* Sc3ZnC (space group P6_3/m, no. 176), on the lattice of Sc3ZnO: r²SCAN density of states within about 0.2 eV of the Fermi level 0.630 states/eV per atom